First-principles data

Within r2SCAN+rVV10, a freestanding (001)-oriented rutile TiO2 (P42/mnm) film 10 cation layers thick (biaxial strain ε = +2%, bare surfaces) (remark: not checked against measurements; these methods wrongly put other TiO2 phases below rutile) is found to have an energy relative to the bulk rutile (P42/mnm) phase without strain of 475.8 meV per cation and an energy of the equally strained crystal that it was cut from relative to the bulk rutile (P42/mnm) phase without strain of 29.4 meV per cation.